Q: What does r2SCAN give for a Zn atom (with a share of the trapped electrons; neighbours O at 1.95, 2.02 and 2.02 Å; nearest metal In at 2.55 Å; 4.16 Å from the defect) at interstitial H (charge -1; as a hydroxyl; nearest metals Zn at 2.4 Å, Zn at 2.4 Å, Zn at 2.7 Å, Zn at 2.7 Å and Zn at 3.0 Å) in a-InZnO (In:Zn = 1:5) (remark: a learned potential made the glass; it may ionize in a larger cell; metals trap two of the electrons, and in HSE06 such forms are almost never as stable as charge +1; includes a lasting rearrangement of the glass)?
A: The gain of s electrons in the atom's sphere (relative to the same atom without the defect) is 0.06.

Task: estimate the r2SCAN result for an In atom (with a share of the trapped electrons; neighbours O at 2.18, 2.22, 2.37, 2.38 and 2.52 Å; nearest metal Ga at 2.72 Å; 3.42 Å from the defect) at an O vacancy holding one H (charge -1; as H on metal; the missing O was bonded to 2 In and 1 Ga; nearest metals Ga at 1.9 Å, In at 2.1 Å, In at 2.3 Å, In at 3.2 Å and Ga at 3.3 Å) in a-InGaO (In:Ga = 2:1) (remark: a learned potential made the glass; metals trap two of the electrons, and in HSE06 such forms are almost never as stable as charge +1).
Answer: gain of s electrons in the atom's sphere (relative to the same atom without the defect) 0.13

Q: What does r2SCAN give for a Ga atom (with a share of the trapped electrons; neighbours O at 1.86, 1.87 and 2.03 Å; nearest metal Ga at 2.60 Å; 2.44 Å from the defect) at interstitial H (charge -1; as a hydroxyl; nearest metals Ga at 2.4 Å, Ga at 2.4 Å, Ga at 2.5 Å, In at 2.6 Å and Ga at 2.8 Å) in amorphous oxide with a metal composition of In:Ga:Zn = 1:4:1 (remark: a learned potential made the glass; metals trap two of the electrons, and in HSE06 such forms are almost never as stable as charge +1; includes a lasting rearrangement of the glass)?
A: The gain of s electrons in the atom's sphere (relative to the same atom without the defect) is 0.10.